DFT results

Within PBEsol at r2SCAN's lattice, the complex formed by an interstitial hydrogen atom and a tin atom occupying a hafnium lattice site in monoclinic HfO2 (P21/c) (q = -1, point group C1) is found to have an average H–Hf bond length over 2 bonds to the defect H of 2.064 angstrom.